crystal & space group & case & method & remark & result \\
\hline
Cu7AgIn & Imm2, #44 & - & MACE-MPA-0 (machine-learned potential) & - & bulk elastic modulus 112 GPa \\
Zr4C2NO & R-3m, #166 & - & MS2 & - & density of electronic states g(E) within roughly 0.2 eV on either side of the Fermi level 0.325 states/eV per atom \\
KMoOsO6 & P-31c, #163 & - & CHGNet 0.3.0 (machine-learned potential) & - & volume per atom 15.8 Å³ per atom \\
NiNa2CuO4 & P2/m, #10 & - & PET-OMat-S (machine-learned potential) & - & bulk elastic modulus 105 GPa \\
Zr3TiN & Pm-3m, #221 & - & N12 & - & volume per atom 17.6 Å³ per atom \\
V2MoS2Se4 & P3m1, #156 & - & DFT-HSE06 & doubtful: it includes the strain energy of another functional's geometry & heat of formation -0.88 eV atom⁻¹ \\
TaNi2 & Fd-3m & - & DFT-PBEsol & - & density of electronic states g(E) within roughly 0.2 eV on either side of the Fermi level 1.397 states/eV per atom; G_Hill 110.0 GPa; E_VRH 287.6 GPa; C11 362.1 GPa; C12 193.0 GPa; C44 131.1 GPa \\
BaPbMnO4 & Fmm2 & on the lattice of BaCaMnO4 & DFT-r2SCAN & doubtful & m_e* 0.43 mₑ \\
BaEuIrZn6 & P3m1 & - & DFT-HSE06 & - & magnetization M 0.81 μ_B/atom \\
TaW3S7Te & P3m1, #156 & - & r2SCAN+D3(BJ) & - & bulk elastic modulus 59 GPa \\
Zr4TaGe3 & I4/mcm, #140 & - & vdW-DF3-opt1 & - & calculated VBM–CBM gap 0.00 eV \\
CoNi3Se4 & P-43m, #215 & - & DFT-r2SCAN & without LO-TO splitting & highest-frequency Γ mode without LO–TO splitting 282 cm-1 \\